First-principles data

3C-carborundum (F4̄3m, #216), Li interstitial defect (Liᵢ), q = +1 | HSE | diagonal element of the isotropic on-site force-constant matrix of Li 14.7 eV/Å²